Q: What does ωB97M-V//ωB97X-D3(BJ) give for gaseous RuH(CO)⁻ (anion of: carbonylhydridoruthenium) (remark: a ground state's spin is unsure)?
A: The ground-state spin multiplicity is 3.

Task: estimate the ωB97M-V//ωB97X-D3(BJ) result for gaseous Mo(PhEt)(CO) (name: carbonyl(ethylbenzene)molybdenum).
Answer: ground-state spin multiplicity 1

Task: estimate the ωB97M-V//ωB97X-D3(BJ) result for gaseous Ir(NH3)⁺ (cation of: ammineiridium).
Answer: ground-state spin multiplicity 3

Task: estimate the ωB97M-V//ωB97X-D3(BJ) result for gaseous Ti(OMe)2⁻ (anion of: dimethoxotitanium).
Answer: ground-state spin multiplicity 2

Q: What does ωB97M-V//ωB97X-D3(BJ) give for gaseous NbI4⁺ (cation of: niobium tetraiodide)?
A: The ground-state spin multiplicity is 1.

Q: What does ωB97M-V//ωB97X-D3(BJ) give for gaseous SMe⁺ (cation of: methanethiyl radical)?
A: The ground-state spin multiplicity is 3.

Task: estimate the ωB97M-V//ωB97X-D3(BJ) result for gaseous W(CO)2 (name: dicarbonyltungsten).
Answer: ground-state spin multiplicity 3

Task: estimate the ωB97M-V//ωB97X-D3(BJ) result for gaseous CoCl⁻ (anion of: cobalt monochloride).
Answer: ground-state spin multiplicity 4